Calculations on Ge₇C [P3̄m1, No. 164] with GFN1-xTB (tight binding) yield a density of states within about 0.4 eV of the Fermi level of 0.155 states/eV per atom, an elastic constant C11 of 94.36 GPa, an elastic constant C12 of 113.6 GPa, an elastic constant C13 of 54.97 GPa, an elastic constant C33 of 158.1 GPa and an elastic constant C44 of 25.17 GPa. With PBEsol, we obtain for Fe₅NiC₂ [C2, No. 5] a density of states within about 0.4 eV of the Fermi level of 0.911 states/eV per atom, a spin polarisation near the Fermi level of -37.28 %, a largest spin moment on one atom of 1.655 μB and an energy of mixing from Ni3C and Fe3C in the R-3c structure of 23.77 meV/atom. With PBE, we obtain for Bᵢ⁰ in HfTiB₂ [P2₁/m, No. 11] (32-atom cell) a density of states within about 0.4 eV of the Fermi level of 0.471 states/eV per atom. With PBEsol, we obtain for Pb substituting for Sb in La4Sb3 [I-43d] (1 in 12) a density of states within about 0.4 eV of the Fermi level of 0.899 states/eV per atom. With PBE, we obtain for CSi3 [Cm] a density of states within about 0.4 eV of the Fermi level of 0.202 states/eV per atom. With PBE+D3(BJ), we obtain for Bi_Te (site 3 of 3) in HfSeTe [P3m1, No. 156] (16.7% Bi) a density of states within about 0.4 eV of the Fermi level of 0.279 states/eV per atom. Calculations on Zr substituting for Nb (site 2 of 3) in NbSiC2 [P3m1] (1 in 9) with PBE yield a density of states within about 0.4 eV of the Fermi level of 0.351 states/eV per atom. With optB88-vdW, we obtain for a neutral In vacancy (12-fold site) in AuIn4 [I4/mmm] (25-atom cell) a density of states within about 0.4 eV of the Fermi level of 0.432 states/eV per atom.